First-principles data

At the DD-PBE0 on HSE06 geometries level, the scandium–nitrogen complex (Sc(Hf)–N(O)) in ferroelectric orthorhombic HfO2 (charge +3, spin 1/2, on the O site with 3 Hf at a mean 2.10 Å, about C1 symmetry, nucleus: Hf with 6 O at 2.04 to 2.23 Å and 1 N at 2.30 Å, 2.3 Å from the atom with the most spin) (remark: the electron may be partly the host's own) shows a Voronoi atomic spin population ρ of 0.003 electrons.